Computed values

RPBE//rev-vdW-DF2 gives the dissociation of adsorbed CH3OH into adsorbed CH3O and H on N(CH3)2-precovered Mo(110) (4.5 N(CH3)2 per nm²) (simulation cell of 1.12 nm² in the surface plane) (remark: the layer rearranges into a higher form than its reference, and a lower one may exist; any barrier to entering the layer is left out) an E_TS − E(gas-phase reactant) of 1.05 eV.
rev-vdW-DF2 predicts that the reaction Al(N(CH3)2)3* → Al(N(CH3)2)2* + N(CH3)2* on Al-terminated RuAl(100) precovered with 3.1 N(CH3)2 per nm² (1.61 nm² cell) (remark: this method missed its lab check on clean surfaces' barriers; the layer rearranges into a higher form than its reference, and a lower one may exist; the search may have missed a lower arrangement of the layer; any barrier to entering the layer is left out) has an E_TS − E(gas-phase reactant) of -1.47 eV.
RPBE//rev-vdW-DF2 gives HCOOH* dissociation into HCO* and OH* on Rh(111) with 3.0 preadsorbed PF3 per nm² (simulation cell of 1.01 nm² in the surface plane) (remark: the barrier may be too high, as the path starts above the reactants' lowest state; any barrier to entering the layer is left out) an E_TS − E(gas-phase reactant) of 0.90 eV.
RPBE//rev-vdW-DF2 predicts that the reaction Ru(CH2CHCHCH2)(PhEt)* → Ru(PhEt)* + CH2CHCHCH2* on Ru(10-15) precovered with 11.8 H per nm² (1.69 nm² cell, PhEt: ethylbenzene) has an E_TS − E(gas-phase reactant) of 0.37 eV.
RPBE//rev-vdW-DF2 gives the reaction SiH4* → SiH3* + H* on Si-terminated tetragonal MoSi2(112) precovered with 4.8 Cl per nm² (1.24 nm² cell) (remark: the saddle has no imaginary mode on a rigid slab; any barrier to entering the layer is left out) an E_TS − E(gas-phase reactant) of 0.92 eV.
RPBE//rev-vdW-DF2 gives the SiCl4* → SiCl3* + Cl* step on Si-terminated CoSi2(111) at a CO precoverage of 3.6 nm⁻² (simulation cell of 1.12 nm² in the surface plane) an E_TS − E(gas-phase reactant) of 2.03 eV and a change in transition-state energy from the clean surface, with both energies relative to the gas of 0.41 eV.
r2SCAN+rVV10//rev-vdW-DF2 predicts that the reaction Ir(CH2CHCHCH2)(Cp)* → Ir(CH2CHCHCH2)* + (Cp)* on Ir(111) precovered with 7.4 O per nm² (1.61 nm² cell) (remark: the same calculation in rev-vdW-DF2 missed its lab check on clean surfaces' barriers; any barrier to entering the layer is left out; DFT didn't follow the whole path) has an E_TS − E(gas-phase reactant) of -0.12 eV.